Calculated properties

MgZnIn (11-20) surface [P-6m2], 6.9 Å thick film; PBEsol (remark: doubtful); N(E) within ~0.2 eV of EF: 0.466 states/eV per atom
Eu2PtCuAl4 [Pm]; PBEsol; length of lattice vector a: 4.147 Å; lattice constant b: 7.061 Å; lattice constant c: 5.742 Å; calculated density: 7.101 g cm⁻³; average nearest-neighbor distance ⟨dNN⟩: 2.624 Å; mean separation ⟨d⟩ between platinum and its 6 closest neighbors: 2.564 Å
Cr3Pd7 (010) surface [C2/m], 7.7 Å thick film; r²SCAN (remark: not the ground state); surface energy per unit area: 1.70 J/m^2
AcLaS4, thin (010)-oriented layer, thickness: approx. 8 Å, indexing: ordered cell, substitution: Lu for outermost Ac; HISS; E_vac − E_CBM: 2.97 eV
Y3RhSi3 [P-1], Ag-for-Rh substitution, 1 in every 4 substituted; MACE-MPA-0 (machine-learned potential); substitutional energy: 1.74 eV
Nb3V4Sn2 [P-3m1], neutral vanadium-site vacancy (next to 1 V), 36-atom cell, chemical potentials of the pure elements; SevenNet-0 (machine-learned potential); formation enthalpy: 1.08 eV
AuPS2, two-dimensional structure; N12-SX (remark: doubtful); E_vac − E_CBM: 3.52 eV
Ru4Ir4Ni (110) surface [I4/mmm], 11.3 Å thick film; HSE06 (remark: doubtful: it includes the strain energy of another functional's geometry); surface energy per unit area: 3.69 J/m^2
NbTi2SiC4 [P3m1], (11-20) surface, 6.5 Å film; PBEsol; electron work function: 3.60 eV
ordered Ga2.5Al0.5N2As [Cm]; r²SCAN; length of lattice vector a: 12.85 Å; lattice constant b: 3.439 Å; lattice constant c: 8.156 Å
NbMnIrAl [F-43m]; HSE06 (remark: doubtful); calculated direct band gap: 0.884 eV
LaRu2In2B [P4/mmm]; PBEsol; N(E) within ~0.4 eV of EF: 0.447 states/eV per atom